MACE-MPA-0 (machine-learned potential) gives NbNiGe [F-43m] a polycrystalline shear modulus in the Voigt-Reuss-Hill approximation of 66.97 GPa, a Hill Young's modulus EH of 177.4 GPa, an elastic stiffness constant C11 of 250.1 GPa, an elastic stiffness constant C12 of 127.1 GPa, an elastic stiffness constant C44 of 70.89 GPa and a ν_VRH of 0.324.
PET-OMat-S (machine-learned potential) predicts that Mg3BiI3 [Pm] has a polycrystalline shear modulus in the Voigt-Reuss-Hill approximation of 4.95 GPa, a Hill Young's modulus EH of 12.89 GPa, a ν_VRH of 0.301, a longitudinal sound velocity vl (polycrystalline) of 2.168 km s⁻¹, a polycrystalline shear wave velocity of 1.156 km s⁻¹ and a Debye temperature ΘD from the average sound velocity of 110.3 K.
PET-OMat-S (machine-learned potential) gives Y2Ga2Se [R-3m] a polycrystalline shear modulus in the Voigt-Reuss-Hill approximation of 49.09 GPa, a Hill Young's modulus EH of 118.3 GPa, an elastic stiffness constant C11 of 153.4 GPa, an elastic stiffness constant C12 of 36.22 GPa, an elastic stiffness constant C13 of 38.50 GPa and an elastic stiffness constant C33 of 87.93 GPa.
PET-OMat-S (machine-learned potential) predicts that Ti2IrSi2 [Immm] has a polycrystalline shear modulus in the Voigt-Reuss-Hill approximation of 91.49 GPa, a Hill Young's modulus EH of 234.6 GPa, a ν_VRH of 0.282, a longitudinal sound velocity vl (polycrystalline) of 6.275 km s⁻¹, a polycrystalline shear wave velocity of 3.458 km s⁻¹ and a Debye temperature ΘD from the average sound velocity of 465.9 K.